Computed values

Calculations on Gd-155 Mossbauer data on Gd₂PCl₂ (space group P-3m1) with r²SCAN+rVV10 yield a Gd IS (vs. SmPd₃ source) of 0.59 mm/s, a quadrupole coupling eQV_zz at the Gd site of 0.85 mm/s, a Vzz at the Gd nucleus of 1.93 ×10²¹ V/m² and an EFG asymmetry parameter η at the Gd site of 0.22.
With r²SCAN, we obtain for Ta₃InC₂ (space group P6₃/mmc) a DOS at EF with SOC of 0.10 per eV per atom.
Calculations on W3Mn (space group Pm-3n) with r²SCAN yield a nearest-neighbour W–W distance of 2.47 Å and a dNN(W–Mn) of 2.77 Å.
With r²SCAN shifted to the HSE06 gap, we obtain for K₂C₂O₄·H₂O (space group C2/c) a long-wavelength index of refraction of 1.53, a high-frequency dielectric constant ε∞ of 2.35, an optical constant n at 589 nm of 1.55, a long-wavelength birefringence of 0.126, a birefringence Δn at 589 nm of 0.133 and an Abbe no. of 59.